{"compound": "beta-SiC", "system": "silicon monovacancy (V_Si), [defect] = 1×10²⁰ cm⁻³, q = +2, ignoring scattering from mobile carriers", "method": "r2SCAN + T-matrix and Boltzmann transport", "remark": "this method missed its lab check on dopants that give free carriers; the defect's scattering is probably a little low; may not be converged in the phonon mesh; the change in the bonds probably reaches beyond the atoms calculated; rough, as its electronic state depends on the k-points; a lower structure may have been missed; this charge state may not be the stable one", "lattice thermal conductivity at 300 K (free paths limited by boundaries to 20 nm) [W/(m K)]": 26.4, "lattice thermal conductivity at 300 K (free paths limited by boundaries to 100 nm) [W/(m K)]": 51.3, "lattice thermal conductivity at 300 K (free paths limited by boundaries to 1000 nm) [W/(m K)]": 83.4}